O9V2Zn4 in P21, Cl_O center, site 2a at 0.01 0.18 0.08, in the growth that favours it most; r²SCAN with HSE06 band edges; E_f(q = +1, EF = E_VBM) -1.22 eV; E_f(q = 0, EF = E_VBM) 1.63 eV